DFT results

## Hf2TaN2 [R-3m, No. 166]
WC results
average DOS within approximately ±0.2 eV of the Fermi level: 0.368 states/eV per atom

## LaIrAs [I4_1md, No. 109], -2% biaxial strain in the (100) plane
HSE06 results
average DOS within approximately ±0.2 eV of the Fermi level: 0.454 states/eV per atom
strain-induced change in total energy: 7.190 meV/atom
direction-averaged in-plane stress σ_ip (positive for tension): -3.251 GPa

## Zr2N2Te [P63/mmc], at 10 GPa
revTPSS results
average DOS within approximately ±0.2 eV of the Fermi level: 0.090 states/eV per atom

## In3BN2P2 [Pm, No. 6]
HSE06 results
average DOS within approximately ±0.2 eV of the Fermi level: 0.035 states/eV per atom